Task: estimate the r2SCAN meta-GGA result for Pt₂IrLa₃ (C2/m, No. 12).
Answer: volume-specific absorption cross-section σ_abs/V of a small sphere in H₂O (400–700 nm) 15 μm²/μm³ and volume-specific absorption cross-section σ_abs/V of a small sphere in H₂O (700–1350 nm) 8.6 μm²/μm³